Simulation summary

Calculations on Ca2PdSnO6 (P21/c) with r2SCAN shifted to the HSE06 gap yield a theoretical absorption onset relative to the band gap of 0.30 eV, a threshold energy for direct absorption of 10 per micrometer of 3.11 eV, a linear absorption coefficient (direct transitions, 589 nm) of 0.00 per μm and a η_max of an ideal 0.5 μm thick solar cell (direct transitions only) of 7.7 %.